First-principles data

| Crystal | Space group | Theory | Result | observed |
|---|---|---|---|---|
| orthorhombic ZrNb2Be2Ge2 (zirconium niobium beryllium germanide) | No. 71 | DFT (PBEsol) | net magnetization 0.00 μB per atom | - |
| MgCu6Zn5 | C2/m | DFT (r2SCAN) | atomic volume 12.8 Å^3/atom | - |
| rhombohedral CdPt3O7 (cadmium platinum oxide) | No. 148 | hybrid DFT (HSE06) | calculated lowest direct bandgap 3.11 eV | - |
| Ga2O3 | Immm | r2SCAN+U | crystallographic density Dx 6.09 g/cc | Ga2O3 (α, corundum, R-3c): density 6.4666 g/cm³ |
| cubic BaB6 (barium boride) | No. 221 | DFT (r2SCAN) | bulk modulus B0 150 GPa | - |
| trigonal intermetallic IrZn5 | No. 156 | DFT (PBEsol) | atomic volume 13.9 Å^3/atom | - |
| Pd3Pb2S2 | Pmmn | DFT (r2SCAN) | E_form -0.49 eV/atom | - |
| δ-WO3 | - | r2SCAN+U | net magnetization 0.00 μB per atom | - |